Simulation summary

crystal	system	theory	remark	¹⁷O C_Q [MHz]
amorphous InGaZnO4 of low density (5.24 g/cm³)	O atom (bonded to 2 In and 1 Ga at 1.83 to 2.21 Å), defect-free, quenched sample 7	r2SCAN with semicore states	such values missed their lab check; a learned potential made the glass	5.63